Compound; Symmetry; Case; Theory; Remark; Apparent carrier density from the size of the mean Hall coefficient at 295 K [×10²² cm⁻³]; Hall mobility at 295 K per nm of mean free path [cm²/(V s)]
FeSi-type PdGa; -; r²SCAN geometry; r2SCAN with spin–orbit coupling + Boltzmann transport with a constant mean free path; the same calculation in r2SCAN missed its lab check; 1.02; 3.76
Ti2InN; P63/mmc; r²SCAN geometry; HSE06 + Boltzmann transport with a constant mean free path; the same calculation in r2SCAN missed its lab check; 1.67; 2.21